Calculated properties

| Compound | Case | Theory | Remark | ¹⁷O quadrupole coupling C_Q (eQV_zz/h) [MHz] | Quadrupole asymmetry parameter η |
|---|---|---|---|---|---|
| amorphous oxide with a metal composition of In:Ga:Zn = 1:1:2 | O atom (bonded to 1 In and 3 Zn; 3.73 Å from the defect) at interstitial H (charge +1; as a hydroxyl; nearest metals Zn at 2.3 Å, Zn at 2.5 Å, Ga at 2.5 Å, In at 2.9 Å and Ga at 3.0 Å) | DFT (r2SCAN) | such values missed their lab check; a learned potential made the glass | 2.13 | 0.80 |